Formula; Symmetry; Method; Remark; ΔHf [eV atom⁻¹]; experimental value
rhombohedral In2HfN2; R-3m, rhombohedral; r²SCAN+rVV10+SOC; -; -0.75; -
trigonal SnO2; P3_221, trigonal; MACE-MPA-0 (machine-learned potential); -; -1.48; SnO2 (tetragonal, P42/mnm): formation enthalpy = -580.7 kJ/mol (298 K)
monoclinic CuIn; C2/m, monoclinic; OFR2; doubtful: it includes the strain energy of another functional's geometry; 0.02; -
MgRh2PtB; P4/mmm; SevenNet-l3i5 (machine-learned potential); -; -0.45; -
orthorhombic ordered Al0.2Sc0.4In0.4N; Imm2, orthorhombic; mBEEF; doubtful: it includes the strain energy of another functional's geometry; -0.92; -
orthorhombic LaGeNO2; Imma, orthorhombic; HSE06; -; -1.85; -
hexagonal W4Cu3; P6/mmm, hexagonal; PET-MAD-S 1.6 (machine-learned potential); -; 0.32; -
RbScO2; I-42d; MACE-MPA-0 (machine-learned potential); -; -2.84; -
MoPd2; Cmcm; HSE06; doubtful: it includes the strain energy of another functional's geometry; -0.11; -
trigonal HfSi2S6; P-31m, trigonal; rev-vdW-DF2; -; -0.94; -
monoclinic CdIn2Se2Te2; C2, monoclinic; LDA; -; -0.40; -
Mo3Cu; Pm-3n; HSE06; -; 0.26; -
triclinic ordered Ba0.5Ca0.5Ge2Se5; P1, triclinic; SevenNet-l3i5 (machine-learned potential); -; -0.66; -
monoclinic ordered Mg0.25Zn0.75Se0.5Te0.5; Cm, monoclinic; PBEsol+D3(BJ); -; -0.57; -
monoclinic YPb2SbO6; C2/m, monoclinic; SevenNet-0 (machine-learned potential); -; -1.91; -
trigonal Cd3SSe2; P3m1, trigonal; r²SCAN+D3(BJ)-ATM; -; -0.77; -